DFT results

| formula | space group | system | theory | remark | result |
|---|---|---|---|---|---|
| C1 N1 Nb2 | Amm2, orthorhombic | - | PBEsol | - | ρ(300 K) 56.5 micro-ohm cm |
| Cu7 Si1 | Fm-3m, cubic | [110] axis strained uniaxially by -0.5% | PBEsol | without LO-TO splitting | highest-frequency Γ mode without LO–TO splitting 291 cm^-1 |